Simulation summary

At the r²SCAN level, a Ga atom (neighbours O at 1.79, 1.84 and 1.86 Å; H at 1.65 Å; nearest metal Zn at 2.98 Å; 1.65 Å from the defect) at an O vacancy holding one H (charge +1; as H on metal; the missing O was bonded to 2 Ga and 1 Zn; nearest metals Ga at 1.8 Å, Zn at 1.9 Å, Zn at 2.5 Å, Ga at 3.2 Å and Zn at 3.6 Å) in amorphous Ga-Zn oxide (Ga:Zn = 1:2) (remark: such values missed their lab check; a learned potential made the glass; includes a lasting rearrangement of the glass) shows a ⁷¹Ga quadrupole coupling constant (C_Q) of -8.6 MHz and an EFG asymmetry parameter η of 0.86.

At the r²SCAN level, Ni impurity at the Σ9 (114)[1-10] symmetric tilt grain boundary in body-centered cubic W (one solute atom per 0.85 nm²) (remark: only its sign was checked against measurements) shows a Rice-Wang embrittlement energy per solute atom, signed negative for embrittlers and positive for cohesion enhancers, solute at its lowest-energy site on either fracture surface of -0.48 eV and a change in work of separation per area, solute in the most favourable surface site on either side of the fracture of -0.09 J/m².

According to r²SCAN, a Zn atom (bonded to 4 O and 1 H; to 5 O without the defect; 1.93 Å from the defect) at an O vacancy holding one H (charge -1; as H on metal; the missing O was bonded to 2 In and 2 Zn; nearest metals In at 2.0 Å, Zn at 2.0 Å, In at 2.5 Å, Zn at 2.8 Å and Ga at 3.6 Å) in InGaZnO4 (amorphous) (remark: such values missed their lab check; a learned potential made the glass; it may ionize in a larger cell; metals trap two of the electrons, and in HSE06 such forms are almost never as stable as charge +1; the sign means little, as η is near 1) has a ⁶⁷Zn quadrupole coupling C_Q (eQV_zz/h) of 22.5 MHz and an EFG asymmetry parameter η of 0.91.

At the rev-vdW-DF2 on r2SCAN+rVV10 geometries level, the reaction Si-O + HF → Si-F + H-O of one molecule with one Si-O bond in densified glassy SiO2 (at one 1.65 Å bond picked for a low transition state, with the attacked Si bonded to 4 O, and the leaving O to 2 Si at an angle of 123° to the bond) (remark: the same calculation in r2SCAN+rVV10 missed its lab check on reaction energies; the glass is a bond-switching model) shows a reaction energy ΔE referenced to the isolated molecule and the bare glass, negative if favorable of -0.87 eV.